DFT results

We ran rev-vdW-DF2 on monoclinic Ge₄SSe₃ (Pm, No. 6) (+0.5% (001) biaxial strain) and found that its maximum first-shell Ge–neighbour separation r_max is 2.606 Å and its out-of-plane strain normal to (001) is -0.192 %.
We ran PBE on monoclinic SnSi₃C₂Ge₂ (Cm, No. 8) (-1% (010) biaxial strain) and found that its maximum first-shell Ge–neighbour separation r_max is 3.067 Å and its out-of-plane strain normal to (010) is 0.331 %.